compound	system	functional	remark	result
F-terminated amorphous HfO2 (6.7 F nm⁻²)	reaction [C6H6N]H* + Ru(EtCp)2 → [C6H6N]Ru(EtCp)* + EtCpH (Ru(EtCp)2 = bis(ethylcyclopentadienyl)ruthenium) at a full inhibitor layer of aniline (bound by aniline → aniline*; 3.3 per nm²), 1.19 nm² cell, gas at 10 Pa	transition-state theory on optB88-vdW//r2SCAN+rVV10	not checked against measurements; a higher saddle may lie on the way; a spectator ligand has slipped on or left its metal; one patch of a glass that a learned potential made; the slab has a lower form; with estimated vibrations	activation energy of the reaction from the adsorbed state, from the local Arrhenius slope at 250 °C 4.12 eV; lg(k/s⁻¹) for the reaction starting from the adsorbed state, 250 °C -26.4; log10 kr (reverse reaction, kr in s⁻¹) at 250 °C 5.7; log10 of the reactive sticking probability at 250 °C -35.4
TiN(100) (clean surface)	reaction [C4H7O]* + Mo(CO)6 → [C4H7O]Mo(CO)5* + CO at a full inhibitor layer of butanal (bound by butanal → C4H7O* + ½ H2; 5.6 per nm²), 1.78 nm² cell, gas at 10 Pa	transition-state theory on r2SCAN+rVV10	not checked against measurements; an unconfirmed saddle; with estimated vibrations	activation energy of the reaction from the adsorbed state, from the local Arrhenius slope at 250 °C 2.52 eV; log10 of the prefactor of the reaction from the adsorbed state in s⁻¹ at 250 °C 10.6; lg(k/s⁻¹) for the reaction starting from the adsorbed state, 250 °C -13.7; log10 kr (reverse reaction, kr in s⁻¹) at 250 °C 9.2; log10 of the reactive sticking probability at 250 °C -25.8